{"formula": "CaCo2SiPb", "sg": "I4mm", "xc": "DFT-PBEsol", "mean atomic volume [A^3/atom]": 17}
{"formula": "InGaZnO₄", "sg": "R3m", "case": "-0.75% uniaxial strain parallel to [11̄00]", "xc": "DFT-r2SCAN", "mean atomic volume [A^3/atom]": 12}
{"formula": "Mg6CdO7", "sg": "R-3m", "xc": "PET-MAD-S 1.6 (machine-learned potential)", "elastic tensor component C44 [GPa]": 98.17, "Poisson's ratio (Voigt–Reuss–Hill average)": 0.218, "longitudinal sound speed in the polycrystalline material [km s⁻¹]": 8.286, "transverse elastic wave velocity in the polycrystal [km s⁻¹]": 4.976, "Debye characteristic temperature from elastic data [K]": 765.5}
{"formula": "ordered In₀.₅Al₀.₅As₀.₅Sb₀.₅", "sg": "P3m1", "xc": "DFT-PBEsol", "mean atomic volume [A^3/atom]": 29}
{"formula": "V₄SiC₂S", "sg": "P6̄m2", "xc": "DFT-r2SCAN", "heat of formation [eV atom⁻¹]": -0.7}
{"formula": "Sc₂SbTe", "sg": "P4/mmm", "xc": "DFT-r2SCAN", "product of resistivity and electron mean free path in the ab plane [10⁻¹⁶ Ω m²]": 17.44, "ρλ figure of merit for c-axis transport [10⁻¹⁶ Ω m²]": 17.89}
{"formula": "ordered In₀.₅Al₀.₅P₀.₅Sb₀.₅", "sg": "Pmm2", "case": "at 2 GPa", "xc": "DFT-HSE06", "calculated smallest direct gap [eV]": 0.954}
{"formula": "Ga3AlAsSb3", "sg": "Pmm2", "xc": "SevenNet-0 (machine-learned potential)", "K0 [GPa]": 46}